Calculations on a (10-10) slab of Li3As in P63/mmc, #194 (terminated by a half-occupied layer of Li, with Li2As beneath, from the bulk band edges) with r²SCAN yield a conduction band minimum below the vacuum level of 2.0 eV.
With r²SCAN, we obtain for a neutral vacancy on the Se sublattice in Ce2N2Se in P-3m1, #164 (in the selenium-rich limit) a ΔE_f of 3.1 eV.
Calculations on a random alloy of Ni3Pt0.25Al0.75 in Pm-3m, #221 with r²SCAN yield an atomic volume of 11 Å³ per atom.
Calculations on a Ge antisite on the Ga site in Na2Ga2GeO6 in C2/m, #12 (at the chemical potential limit most favorable to the defect) with r2SCAN with HSE06 band edges (remark: further charges may be stable) yield a ΔE_f(q = +1) with the Fermi energy at the VBM of -3.02 eV and a ΔE_f(q = -1) with the Fermi energy at the VBM of 7.00 eV.
Calculations on Pr vacancy in Cs3Pr2PmS6 in C2/m (in the growth that favours it most) with r2SCAN+rVV10 with HSE06 band edges (remark: further charges may be stable) yield a ΔE_f(q = -3) with the Fermi energy at the VBM of 7.71 eV.
Calculations on the (111) surface of Sc6Sn2C in Fm-3m (ending in Sc3Sn over C) with r²SCAN yield an E_surf of 1.1 J m⁻².
Calculations on a (001) slab of Ba3LaPt2O9 in C2/c, #15 (terminated by a half-occupied layer of BaO, with O beneath) with r²SCAN yield a displacement of surface barium atoms away from the middle of the slab of 0.12 angstrom and a displacement of surface oxygen atoms away from the middle of the slab of 0.19 angstrom.
Calculations on Ge incorporated on the P sublattice in KSi2P3 in C2/c, #15 (on the 8f position with (x, y, z) = (0.13, 0.19, 0.32)) with r2SCAN with HSE06 band edges yield a 300 K emission peak width (FWHM) for capture of a VBM hole by the -1 charge state of 0.32 eV.
With HSE06, we obtain for the (100) surface of CaZr(AsO4)2 in I-4m2 (ending in O over O and CaZrAs2O4, from the bulk band edges) an ionization potential (IP) of 9.1 eV.
Calculations on a random alloy of SrZr0.5Sn0.5O3 in Pnma with r²SCAN yield a ⟨d_NN(Zr–O)⟩ of 2.09 angstrom and a ⟨d_NN(Sn–O)⟩ of 2.07 angstrom.
Calculations on Se on Bi's site in Bi2Se2S in Pnma (site 4c at 0.34 0.25 0.96) with HSE06 yield a transition level ε(+1/-1) measured from the VBM of 1.00 eV and a transition level ε(+1/-1) measured down from the CBM of 0.54 eV.
With HSE06, we obtain for the complex formed by C incorporated on the Al sublattice and N incorporated on the O sublattice in alpha-Al2O3 in R-3c, #167 (remark: C_Al–N_O(+4) has rearranged away from the named sites; shallow levels aren't counted) a highest stable charge state of 4 e.
Calculations on C on O's site next to Li on Ga's site in β-Ga2O3 in C2/m with HSE06 (remark: C_O–Li_Ga(-2) has rearranged away from the named sites) yield a pairing energy for (C_O–Li_Ga)[-2] from C_O[0] + Li_Ga[-2] (positive means attraction) of -0.34 eV.
With r²SCAN, we obtain for a (111) slab of Y2B5 in P21/c, #14 (terminated by 2 B, with 3 Y beneath) a work function of 2.7 eV.
Calculations on a (10-10) slab of YbAl2Ge2 in P-3m1, #164 (Yb-terminated, with AlGe beneath) with r²SCAN yield a work function of 2.9 eV.
Calculations on diffusion of O-site Cl via O vacancies in LaAlO3 in R-3c, #167 (rhombohedral, charge state +3) with HSE06 (remark: The guest and the vacancy have formal charges of one sign, so they may repel, and be kept together only by the definition) yield a 3D migration barrier of 0.93 eV and a maximum saddle-point energy of jumps in which the solute moves of 0.93 eV.
Calculations on Sn incorporated on the In sublattice in ZnInAsTe in R3m, #160 (at the chemical potential limit most favorable to the defect) with r2SCAN+rVV10 with HSE06 band edges yield a defect formation energy with E_F halfway between the VBM and CBM of 0.06 eV.
With r2SCAN+rVV10, we obtain for a (110) slab of AgAlTeSe in I212121, #24 (AgAlTe2-terminated, with Se beneath, from the bulk band edges) a conduction band minimum below the vacuum level of 4.1 eV.
With r²SCAN, we obtain for a (111) slab of C15 CaNi2 (Ni-terminated, with Ca beneath) a work function of 3.1 eV.
With r2SCAN with HSE06 band edges, we obtain for Sb on Te's site in BiGaTeO6 in P312 a transition level ε(0/-1) measured from the VBM of 0.01 eV and a transition level ε(0/-1) measured down from the CBM of 3.57 eV.
Calculations on a (010) slab of HoCoGe2 in Cmcm, #63 (Ge-terminated, with Ho beneath) with r²SCAN yield an E_surf of 1.4 J m⁻².
Calculations on ZrTe in P-6m2, #187 with r²SCAN yield a Fermi-level density of states g(E_F) in the presence of SOC of 0.12 per eV per atom.
Calculations on a (0001) slab of CsGdS2 in R-3m, #166 (terminated by a half-occupied layer of Cs, with S beneath) with r2SCAN+rVV10 yield an E_surf of 0.5 J m⁻².
With HSE06, we obtain for the complex formed by O incorporated on the C sublattice and Sc incorporated on the Si sublattice in 4H-SiC a pairing energy for (O_C–Sc_Si)[+1] from O_C[+2] + Sc_Si[-1] (positive means attraction) of 2.51 eV, a pairing energy for (O_C–Sc_Si)[0] from O_C[+1] + Sc_Si[-1] (positive means attraction) of 2.13 eV and a pairing energy for (O_C–Sc_Si)[-1] from O_C[0] + Sc_Si[-1] (positive means attraction) of 1.84 eV.
With r²SCAN, we obtain for a (100) slab of NaCl-type InSe (InSe-terminated, with InSe beneath) an average surface stress (f_xx + f_yy)/2 (positive in tension) of 1.7 N/m.
With r²SCAN, we obtain for a random alloy of Mg2.833Sn0.167N2 in Ia-3, #206 (remark: The cell didn't keep the structure that is given, since the atoms of one kind of site moved 0.27 Å together, so its values are those of a distorted form) a formation energy from the elements of -0.8 eV/atom.
With r²SCAN, we obtain for the (10-10) surface of RbPbIO6 in P6322 (ending in Pb (out of PbI) over 2 O, 2 O, I (out of PbI) and 2 O) an average surface stress (f_xx + f_yy)/2 (positive in tension) of 0.3 N/m.
In experiments on CoSe (P63/mmc), the formation enthalpy is -14.6 kcal/mol (298 K). Calculations on CoSe in P-3m1, #164 with r2SCAN+rVV10 yield a formation energy from the elements of -0.2 eV/atom.
With r2SCAN with HSE06 band edges, we obtain for Al incorporated on the Si sublattice in BeZnSi2P4 in I-4, #82 (crystallographic site 2b, atomic coordinates (0, 0, 0.5)) a transition level ε(0/-1) measured from the VBM of 0.07 eV and a transition level ε(0/-1) measured down from the CBM of 1.90 eV.
With HSE06, we obtain for a (110) slab of YBi(AsO4)2 in I-4m2, #119 (terminated by 2 O, with YAs beneath, from the bulk band edges) an ionization potential (IP) of 8.0 eV.
Calculations on a native O interstitial in alpha-MgSO4 (at the chemical potential limit most favorable to the defect) with r2SCAN with HSE06 band edges yield a defect formation energy with E_F halfway between the VBM and CBM of 3.75 eV.
With r²SCAN, we obtain for a (100) slab of NdRuAsO in P4/nmm, #129 (NdRuAsO-terminated, with NdRuAsO beneath) an E_surf of 1.6 J m⁻².